Calculated properties

## Sn6Ge3PbSi2 (space group C2), (100) surface, 6.6 Å film
RPBE results
DOS within ~0.2 eV of EF: 0.405 states/eV per atom